Computed values

With r2SCAN, we obtain for a Zn atom (bonded to 4 O; 2.82 Å from the defect) at an O vacancy (charge +2; the missing O was bonded to 2 Ga and 1 Zn; nearest metals Ga at 1.9 Å, Ga at 2.0 Å, Zn at 2.7 Å, Zn at 2.8 Å and Zn at 3.2 Å) in amorphous phase of InGaZnO4 (3 K/ps quench) (remark: not checked against measurements; a learned potential made the glass; without the cell's charged background, about 0.2 eV higher per unit of positive charge; with the core hole its sign may differ) an initial-state Zn 1s binding energy relative to the average for zinc in the defect-free film of 0.50 eV and an initial-state Zn 1s core-level shift (CLS) from the same atom's binding energy in the pristine structure of 0.12 eV.
Calculations on a Zn atom (bonded to 4 O; 3.93 Å from the defect) at an O vacancy (charge +2; the missing O was bonded to 1 In, 1 Ga and 2 Zn; nearest metals Zn at 2.1 Å, Zn at 2.2 Å, In at 2.4 Å, Ga at 2.5 Å and In at 3.0 Å) in a-InGaZnO (In:Ga:Zn = 2:1:3) with r2SCAN (remark: not checked against measurements; a learned potential made the glass; without the cell's charged background, about 0.2 eV higher per unit of positive charge; with the core hole its sign may differ) yield an initial-state Zn 1s binding energy relative to the average for zinc in the defect-free film of 0.39 eV and an initial-state Zn 1s core-level shift (CLS) from the same atom's binding energy in the pristine structure of 0.12 eV.
Calculations on a Zn atom (neighbours O at 1.93, 1.98 and 2.01 Å; H at 1.68 Å; nearest metal In at 2.98 Å; 1.68 Å from the defect) at interstitial H (charge -1; as H on metal; nearest metals Zn at 1.7 Å, In at 1.9 Å, Ga at 2.4 Å, Zn at 3.2 Å and In at 3.3 Å) in a-InGaZnO (In:Ga:Zn = 3:1:2) with r2SCAN (remark: not checked against measurements; a learned potential made the glass; usually not the lowest form at this charge; without the cell's charged background, about 0.2 eV higher per unit of positive charge; with the core hole its sign may differ) yield an initial-state Zn 1s binding energy relative to the average for zinc in the defect-free film of 0.21 eV and an initial-state Zn 1s core-level shift (CLS) from the same atom's binding energy in the pristine structure of 0.15 eV.
Calculations on a Zn atom (bonded to 4 O; 3.95 Å from the defect) at interstitial H (charge -1; as a hydroxyl; nearest metals Ga at 2.4 Å, Zn at 2.6 Å, In at 2.7 Å, In at 2.7 Å and Zn at 3.0 Å) in a-InGaZnO (In:Ga:Zn = 1:3:6) with r2SCAN (remark: not checked against measurements; a learned potential made the glass; metals trap two of the electrons, and in HSE06 such forms are almost never as stable as charge +1; without the cell's charged background, about 0.2 eV higher per unit of positive charge; with the core hole its sign may differ) yield an initial-state Zn 1s binding energy relative to the average for zinc in the defect-free film of -0.59 eV and an initial-state Zn 1s core-level shift (CLS) from the same atom's binding energy in the pristine structure of 0.14 eV.
Calculations on a Zn atom (bonded to 4 O; 3.49 Å from the defect) at an O vacancy holding one H (charge -1; as H on metal; the missing O was bonded to 1 In and 3 Zn; nearest metals Zn at 1.5 Å, Zn at 2.0 Å, Zn at 2.1 Å, In at 2.1 Å and In at 3.5 Å) in amorphous ternary oxide containing indium and zinc in a mole ratio of 1 to 3 with r2SCAN (remark: not checked against measurements; a learned potential made the glass; it may ionize in a larger cell; metals trap two of the electrons, and in HSE06 such forms are almost never as stable as charge +1; without the cell's charged background, about 0.2 eV higher per unit of positive charge; with the core hole its sign may differ) yield an initial-state Zn 1s binding energy relative to the average for zinc in the defect-free film of -0.23 eV and an initial-state Zn 1s core-level shift (CLS) from the same atom's binding energy in the pristine structure of -0.02 eV.
Calculations on a Zn atom (bonded to 4 O; 2.80 Å from the defect) at interstitial H (charge -1; as H on metal; nearest metals In at 1.8 Å, Zn at 1.9 Å, In at 2.5 Å, In at 2.8 Å and Zn at 2.8 Å) in amorphous ternary oxide containing indium and zinc in a mole ratio of 1 to 1 with r2SCAN (remark: not checked against measurements; a learned potential made the glass; usually not the lowest form at this charge; without the cell's charged background, about 0.2 eV higher per unit of positive charge; with the core hole its sign may differ) yield an initial-state Zn 1s binding energy relative to the average for zinc in the defect-free film of -0.17 eV and an initial-state Zn 1s core-level shift (CLS) from the same atom's binding energy in the pristine structure of 0.09 eV.
With r2SCAN, we obtain for a Zn atom (bonded to 4 O; 3.69 Å from the defect) at an O vacancy holding one H (charge +1; as H on metal; the missing O was bonded to 2 In and 2 Zn; nearest metals Zn at 1.7 Å, In at 2.5 Å, In at 2.7 Å, Zn at 2.8 Å and Ga at 3.1 Å) in a-InGaZnO (In:Ga:Zn = 5:1:3) (remark: not checked against measurements; a learned potential made the glass; includes a lasting rearrangement of the glass; without the cell's charged background, about 0.2 eV higher per unit of positive charge; with the core hole its sign may differ) an initial-state Zn 1s binding energy relative to the average for zinc in the defect-free film of -0.03 eV and an initial-state Zn 1s core-level shift (CLS) from the same atom's binding energy in the pristine structure of -0.02 eV.
Calculations on a Zn atom (bonded to 4 O; 2.25 Å from the defect) at interstitial H (charge +1; as a hydroxyl; nearest metals Zn at 2.3 Å, Zn at 2.3 Å, In at 2.6 Å, Ga at 2.8 Å and In at 3.0 Å) in a-InGaZnO (In:Ga:Zn = 2:1:1) with r2SCAN (remark: not checked against measurements; a learned potential made the glass; without the cell's charged background, about 0.2 eV higher per unit of positive charge; with the core hole its sign may differ) yield an initial-state Zn 1s binding energy relative to the average for zinc in the defect-free film of 0.22 eV and an initial-state Zn 1s core-level shift (CLS) from the same atom's binding energy in the pristine structure of 0.07 eV.
With r2SCAN, we obtain for a Zn atom (bonded to 5 O; 3.71 Å from the defect) at an O vacancy (charge 0; the missing O was bonded to 2 Ga and 1 Zn; nearest metals Ga at 1.4 Å, Ga at 1.6 Å, Zn at 1.7 Å, Ga at 3.1 Å and Ga at 3.5 Å) in a-InGaZnO (In:Ga:Zn = 1:1:4) (remark: not checked against measurements; a learned potential made the glass; with the core hole its sign may differ) an initial-state Zn 1s binding energy relative to the average for zinc in the defect-free film of 0.00 eV and an initial-state Zn 1s core-level shift (CLS) from the same atom's binding energy in the pristine structure of -0.09 eV.
Calculations on a Zn atom (bonded to 4 O; 3.54 Å from the defect) at an O vacancy holding one H (charge +1; as H on metal; the missing O was bonded to 1 Ga and 3 Zn; nearest metals Zn at 1.5 Å, Zn at 2.1 Å, Zn at 2.1 Å, Ga at 2.4 Å and Zn at 3.4 Å) in amorphous Ga-Zn oxide (Ga:Zn = 1:5) with r2SCAN (remark: not checked against measurements; a learned potential made the glass; without the cell's charged background, about 0.2 eV higher per unit of positive charge; with the core hole its sign may differ) yield an initial-state Zn 1s binding energy relative to the average for zinc in the defect-free film of -0.15 eV and an initial-state Zn 1s core-level shift (CLS) from the same atom's binding energy in the pristine structure of -0.15 eV.
With r2SCAN, we obtain for a Zn atom (bonded to 5 O; 3.98 Å from the defect) at interstitial H (charge -1; as H on metal; nearest metals Zn at 1.7 Å, Ga at 1.7 Å, Zn at 2.9 Å, Zn at 3.0 Å and In at 3.3 Å) in a-InGaZnO (In:Ga:Zn = 1:1:2) (remark: not checked against measurements; a learned potential made the glass; usually not the lowest form at this charge; includes a lasting rearrangement of the glass; without the cell's charged background, about 0.2 eV higher per unit of positive charge; with the core hole its sign may differ) an initial-state Zn 1s binding energy relative to the average for zinc in the defect-free film of -0.30 eV and an initial-state Zn 1s core-level shift (CLS) from the same atom's binding energy in the pristine structure of -0.18 eV.
With r2SCAN, we obtain for a Zn atom (bonded to 4 O; 3.57 Å from the defect) at an O vacancy holding one H (charge +1; as H on metal; the missing O was bonded to 3 In; nearest metals In at 2.1 Å, In at 2.2 Å, In at 2.9 Å, In at 3.5 Å and Zn at 3.6 Å) in amorphous ternary oxide containing indium and zinc in a mole ratio of 1 to 5 (remark: not checked against measurements; a learned potential made the glass; without the cell's charged background, about 0.2 eV higher per unit of positive charge; with the core hole its sign may differ) an initial-state Zn 1s binding energy relative to the average for zinc in the defect-free film of 0.02 eV and an initial-state Zn 1s core-level shift (CLS) from the same atom's binding energy in the pristine structure of 0.15 eV.
With r2SCAN, we obtain for a Zn atom (bonded to 4 O; 2.45 Å from the defect) at interstitial H (charge -1; as a hydroxyl; nearest metals Zn at 2.5 Å, In at 2.5 Å, In at 2.5 Å, In at 2.7 Å and Zn at 2.9 Å) in a-InGaZnO (In:Ga:Zn = 4:2:3) (remark: not checked against measurements; a learned potential made the glass; it may ionize in a larger cell; metals trap two of the electrons, and in HSE06 such forms are almost never as stable as charge +1; without the cell's charged background, about 0.2 eV higher per unit of positive charge; with the core hole its sign may differ) an initial-state Zn 1s binding energy relative to the average for zinc in the defect-free film of 0.04 eV and an initial-state Zn 1s core-level shift (CLS) from the same atom's binding energy in the pristine structure of -0.18 eV.
With r2SCAN, we obtain for a Zn atom (bonded to 4 O; 3.03 Å from the defect) at an O vacancy (charge +2; the missing O was bonded to 4 In; nearest metals In at 2.4 Å, In at 2.4 Å, In at 2.5 Å, In at 2.7 Å and Zn at 3.0 Å) in amorphous ternary oxide containing indium and zinc in a mole ratio of 1 to 2 (remark: not checked against measurements; a learned potential made the glass; the structure isn't a minimum in HSE06; without the cell's charged background, about 0.2 eV higher per unit of positive charge; with the core hole its sign may differ) an initial-state Zn 1s binding energy relative to the average for zinc in the defect-free film of -0.21 eV and an initial-state Zn 1s core-level shift (CLS) from the same atom's binding energy in the pristine structure of -0.01 eV.
With r2SCAN, we obtain for a Zn atom (bonded to 4 O; 3.79 Å from the defect) at an O vacancy (charge 0; the missing O was bonded to 1 Ga and 2 Zn; nearest metals Ga at 1.5 Å, Zn at 1.6 Å, Zn at 2.0 Å, Ga at 3.1 Å and Zn at 3.6 Å) in amorphous ternary oxide containing gallium and zinc in a mole ratio of 1 to 2 (remark: not checked against measurements; a learned potential made the glass; with the core hole its sign may differ) an initial-state Zn 1s binding energy relative to the average for zinc in the defect-free film of 0.39 eV and an initial-state Zn 1s core-level shift (CLS) from the same atom's binding energy in the pristine structure of -0.01 eV.
With r2SCAN, we obtain for a Zn atom (with a share of the trapped electrons; neighbours O at 1.87, 1.91 and 2.28 Å; nearest metal Ga at 2.51 Å; 1.9 Å from the defect) at an O vacancy holding one H (charge -1; as H on metal; the missing O was bonded to 2 Ga and 2 Zn; nearest metals Ga at 1.5 Å, Ga at 1.6 Å, Zn at 1.9 Å, Zn at 2.4 Å and Zn at 2.9 Å) in amorphous Ga-Zn oxide (Ga:Zn = 1:1) (remark: not checked against measurements; a learned potential made the glass; metals trap two of the electrons, and in HSE06 such forms are almost never as stable as charge +1; without the cell's charged background, about 0.2 eV higher per unit of positive charge; with the core hole its sign may differ) an initial-state Zn 1s binding energy relative to the average for zinc in the defect-free film of 0.51 eV and an initial-state Zn 1s core-level shift (CLS) from the same atom's binding energy in the pristine structure of 0.64 eV.
Calculations on a Zn atom (bonded to 4 O; 3.33 Å from the defect) at an O vacancy (charge 0; the missing O was bonded to 3 In; nearest metals In at 1.3 Å, In at 2.2 Å, In at 3.0 Å, Zn at 3.3 Å and In at 3.3 Å) in a-InGaZnO (In:Ga:Zn = 5:1:6) with r2SCAN (remark: not checked against measurements; a learned potential made the glass; includes a lasting rearrangement of the glass; with the core hole its sign may differ) yield an initial-state Zn 1s binding energy relative to the average for zinc in the defect-free film of 0.17 eV and an initial-state Zn 1s core-level shift (CLS) from the same atom's binding energy in the pristine structure of 0.00 eV.
With r2SCAN, we obtain for a Zn atom (bonded to 5 O; 3.80 Å from the defect) at an O vacancy (charge +2; the missing O was bonded to 4 In; nearest metals In at 2.1 Å, In at 2.2 Å, In at 2.4 Å, In at 2.8 Å and In at 3.6 Å) in amorphous ternary oxide containing indium and zinc in a mole ratio of 5 to 1 (remark: not checked against measurements; a learned potential made the glass; without the cell's charged background, about 0.2 eV higher per unit of positive charge; with the core hole its sign may differ) an initial-state Zn 1s binding energy relative to the average for zinc in the defect-free film of 0.38 eV and an initial-state Zn 1s core-level shift (CLS) from the same atom's binding energy in the pristine structure of 0.23 eV.